First-principles data

Task: estimate the r²SCAN result for Na4GaRh3S8 [R-3m].
Answer: 4s orbital population per Ga atom (occupied states) 1.0, band center ε_4s − E$_{VBM}$ of occupied Ga states -6.77 eV, 4p orbital population per Ga atom (occupied states) 1.7, 4d orbital population per Rh atom (occupied states) 7.8, band center ε_4d − E$_{VBM}$ of occupied Rh states -2.24 eV and 3p orbital population per S atom (occupied states) 4.7

Task: estimate the r²SCAN result for Y$_{2}$Rh$_{5}$GaB$_{2}$ [P4/mbm, #127].
Answer: 4d orbital population per Y atom (occupied states) 2.0, centre of gravity of the occupied Y 4d states with respect to the Fermi energy -3.26 eV, 4d orbital population per Rh atom (occupied states) 8.2, centre of gravity of the occupied Rh 4d states with respect to the Fermi energy -2.98 eV, 4s orbital population per Ga atom (occupied states) 1.1 and centre of gravity of the occupied Ga 4s states with respect to the Fermi energy -7.11 eV

Task: estimate the r2SCAN+rVV10 result for La$_{4}$As$_{2}$PS [P2/m, #10].
Answer: 5d orbital population per La atom (occupied states) 1.9, 4f orbital population per La atom (occupied states) 0.2, centre of gravity of the occupied La 4f states with respect to the Fermi energy -2.18 eV, 4s orbital population per As atom (occupied states) 1.5, centre of gravity of the occupied As 4s states with respect to the Fermi energy -10.32 eV and 4p orbital population per As atom (occupied states) 3.8

Task: estimate the r²SCAN result for BaSr$_{3}$Ca$_{9}$ [Cc, #9].
Answer: 5p orbital population per Ba atom (occupied states) 6.0 and centre of gravity of the occupied Ba 5p states with respect to the Fermi energy -14.42 eV

Task: estimate the r²SCAN result for Zr$_{6}$CO$_{2}$N$_{3}$ [C2/m, #12].
Answer: 2p orbital population per N atom (occupied states) 4.1 and centre of gravity of the occupied N 2p states with respect to the Fermi energy -5.63 eV

Q: What does r2SCAN+rVV10 give for K$_{4}$In$_{2}$S$_{5}$ [P$\bar{1}$, #2]?
A: The 3p orbital population per K atom (occupied states) is 6.0, the band center ε_3p − E$_{VBM}$ of occupied K states is -12.99 eV, the 5s orbital population per In atom (occupied states) is 0.9, the band center ε_5s − E$_{VBM}$ of occupied In states is -5.82 eV, the 5p orbital population per In atom (occupied states) is 1.6 and the 3p orbital population per S atom (occupied states) is 5.0.

Task: estimate the r²SCAN result for HfTiAgAu [P4mm].
Answer: 5d orbital population per Au atom (occupied states) 9.5 and centre of gravity of the occupied Au 5d states with respect to the Fermi energy -5.31 eV

Task: estimate the r2SCAN+rVV10 result for Cs$_{3}$La$_{3}$ZrSe$_{8}$ [R$\bar{3}$m, #166].
Answer: 5p orbital population per Cs atom (occupied states) 6.0, band center ε_5p − E$_{VBM}$ of occupied Cs states -7.90 eV, 5d orbital population per La atom (occupied states) 1.7, 4f orbital population per La atom (occupied states) 0.2, band center ε_4f − E$_{VBM}$ of occupied La states -0.70 eV and 4d orbital population per Zr atom (occupied states) 2.5